Computed values

1. L12 TaRh3 (space group Pm-3m), Al substituting for Rh, 3.7% Al: MS-PBEl mean density of states in a window of roughly ±0.4 eV centred on E$_F$ 0.480 states/eV per atom
2. trigonal HfMnSb$_2$ (space group P$\bar{3}$m1), (10$\bar{1}$0)-oriented surface, thickness t = 13.7 Å: DFT-HSE06 net magnetization 1.09 μB per atom